First-principles data

clean Ru(0001), tetraisopropoxohafnium adsorbed, 1.57 nm² supercell by r2SCAN+rVV10 → shift in the slab cell's dipole moment caused by adsorption (positive end towards vacuum counted as positive) 1.16 e Å, ΔΦ_ads -1.35 eV, ΔZPE for adsorption -0.08 eV, harmonic adsorption entropy at 250 °C and 1 bar -277 J/(mol K)
clean Mo(110), tetrakis(dimethylamido)titanium adsorbed, 1.12 nm² supercell by r2SCAN+rVV10 → shift in the slab cell's dipole moment caused by adsorption (positive end towards vacuum counted as positive) 0.99 e Å, ΔΦ_ads -1.65 eV, ΔZPE for adsorption 0.03 eV, harmonic adsorption entropy at 250 °C and 1 bar -294 J/(mol K)
a-WO₃ with 4.1 OH/nm² (W native oxide model), MoOF4 adsorbed, 1.46 nm² supercell by r2SCAN+rVV10 (remark: one patch of a glass that a learned potential made) → shift in the slab cell's dipole moment caused by adsorption (positive end towards vacuum counted as positive) -0.06 e Å, ΔZPE for adsorption 0.05 eV, harmonic adsorption entropy at 250 °C and 1 bar -173 J/(mol K)
amorphous SiO₂ surface bearing 4.1 OH groups per nm², RuO4 adsorbed, 1.45 nm² supercell by r2SCAN+rVV10 (remark: one patch of a glass that a learned potential made; the slab has a lower form) → shift in the slab cell's dipole moment caused by adsorption (positive end towards vacuum counted as positive) 0.02 e Å, ΔZPE for adsorption 0.02 eV, harmonic adsorption entropy at 250 °C and 1 bar -138 J/(mol K)